r²SCAN+rVV10 predicts that Tl2Y2TiS6 (space group No. 12) has a 3p-projected electron count per S site in the occupied bands of 4.7 and an occupied S 3p band center relative to the valence band maximum of -2.59 eV.
r²SCAN+U predicts that BaCoTaO5 (space group No. 15) has a 5p-projected electron count per Ba site in the occupied bands of 5.9, an occupied Ba 5p band center relative to the valence band maximum of -10.34 eV, a 3d-projected electron count per Co site in the occupied bands of 6.8, an occupied Co 3d band center relative to the valence band maximum of -4.49 eV, a 5d-projected electron count per Ta site in the occupied bands of 2.3 and an occupied Ta 5d band center relative to the valence band maximum of -3.81 eV.
r2SCAN gives RbK3F4 (space group No. 65) a 4p-projected electron count per Rb site in the occupied bands of 6.0, an occupied Rb 4p band center relative to the valence band maximum of -7.16 eV, a 3p-projected electron count per K site in the occupied bands of 6.0, an occupied K 3p band center relative to the valence band maximum of -9.82 eV, a 2p-projected electron count per F site in the occupied bands of 5.8 and an occupied F 2p band center relative to the valence band maximum of -0.31 eV.
r2SCAN gives TaNiPtZn (space group No. 216) a 3d-projected electron count per Zn site in the occupied bands of 10 and a Zn 3d-band center vs. EF (occupied states) of -7.63 eV.
r2SCAN predicts that Pa2N3H (space group C2/m) has a 6d-projected electron count per Pa site in the occupied bands of 2.0, an occupied Pa 6d band center relative to the valence band maximum of -3.28 eV, a 5f-projected electron count per Pa site in the occupied bands of 1.5, an occupied Pa 5f band center relative to the valence band maximum of -1.63 eV, a 2p-projected electron count per N site in the occupied bands of 3.7 and an occupied N 2p band center relative to the valence band maximum of -2.22 eV.
r2SCAN gives SrPdP2 (space group No. 63) a 4d-projected electron count per Pd site in the occupied bands of 9.2, a Pd 4d-band center vs. EF (occupied states) of -3.95 eV, a 3p-projected electron count per P site in the occupied bands of 3.9 and a P 3p-band center vs. EF (occupied states) of -3.56 eV.
r2SCAN predicts that orthorhombic SrPbO3 has a 6s-projected electron count per Pb site in the occupied bands of 0.9, an occupied Pb 6s band center relative to the valence band maximum of -6.67 eV, a 6p-projected electron count per Pb site in the occupied bands of 0.9, an occupied Pb 6p band center relative to the valence band maximum of -2.89 eV, a 2p-projected electron count per O site in the occupied bands of 5.1 and an occupied O 2p band center relative to the valence band maximum of -1.35 eV.
r2SCAN gives Y2Ni4ZnP3 (space group No. 115) a 3p-projected electron count per P site in the occupied bands of 3.9 and a P 3p-band center vs. EF (occupied states) of -4.67 eV.
r2SCAN gives Pt2PdGe (space group Fmmm) a 4p-projected electron count per Ge site in the occupied bands of 2.6 and a Ge 4p-band center vs. EF (occupied states) of -5.30 eV.
r2SCAN gives RbAsBrF3 (space group P-1) a 4p-projected electron count per Rb site in the occupied bands of 6.0, an occupied Rb 4p band center relative to the valence band maximum of -8.97 eV, a 4s-projected electron count per As site in the occupied bands of 1.6, an occupied As 4s band center relative to the valence band maximum of -7.76 eV, a 4p-projected electron count per As site in the occupied bands of 1.4 and an occupied As 4p band center relative to the valence band maximum of -4.84 eV.
r²SCAN+U gives La8CoMn7O24 (space group No. 221) a 5d-projected electron count per La site in the occupied bands of 1.1, a La 5d-band center vs. EF (occupied states) of -4.96 eV, a 4f-projected electron count per La site in the occupied bands of 0.2, a La 4f-band center vs. EF (occupied states) of -3.95 eV, a 3d-projected electron count per Co site in the occupied bands of 7.3 and a Co 3d-band center vs. EF (occupied states) of -2.86 eV.
r2SCAN gives YPdZn (space group Cmcm) a 4d-projected electron count per Y site in the occupied bands of 2.2, an Y 4d-band center vs. EF (occupied states) of -2.17 eV, a 4d-projected electron count per Pd site in the occupied bands of 9.4, a Pd 4d-band center vs. EF (occupied states) of -3.49 eV, a 3d-projected electron count per Zn site in the occupied bands of 10 and a Zn 3d-band center vs. EF (occupied states) of -7.36 eV.
r2SCAN gives Mg4Pd2Ga5 (space group No. 10) a 4d-projected electron count per Pd site in the occupied bands of 9.5, a Pd 4d-band center vs. EF (occupied states) of -3.44 eV, a 4s-projected electron count per Ga site in the occupied bands of 1.3, a Ga 4s-band center vs. EF (occupied states) of -6.14 eV, a 4p-projected electron count per Ga site in the occupied bands of 2.5 and a Ga 4p-band center vs. EF (occupied states) of -3.38 eV.
r2SCAN predicts that Sr2Zn5Ge3 (space group No. 72) has a 3d-projected electron count per Zn site in the occupied bands of 10, a Zn 3d-band center vs. EF (occupied states) of -7.66 eV, a 4s-projected electron count per Ge site in the occupied bands of 1.7, a Ge 4s-band center vs. EF (occupied states) of -8.67 eV, a 4p-projected electron count per Ge site in the occupied bands of 4.0 and a Ge 4p-band center vs. EF (occupied states) of -2.80 eV.
r²SCAN+rVV10 gives Pd2SnO6 (space group No. 12) a 4d-projected electron count per Pd site in the occupied bands of 7.9, an occupied Pd 4d band center relative to the valence band maximum of -3.51 eV, a 5s-projected electron count per Sn site in the occupied bands of 0.7, an occupied Sn 5s band center relative to the valence band maximum of -6.21 eV, a 5p-projected electron count per Sn site in the occupied bands of 0.8 and an occupied Sn 5p band center relative to the valence band maximum of -4.07 eV.
r2SCAN gives PdSO4 (space group No. 15) a 4d-projected electron count per Pd site in the occupied bands of 8.6, an occupied Pd 4d band center relative to the valence band maximum of -1.43 eV, a 3p-projected electron count per S site in the occupied bands of 1.2, an occupied S 3p band center relative to the valence band maximum of -7.76 eV, a 2p-projected electron count per O site in the occupied bands of 4.8 and an occupied O 2p band center relative to the valence band maximum of -4.64 eV.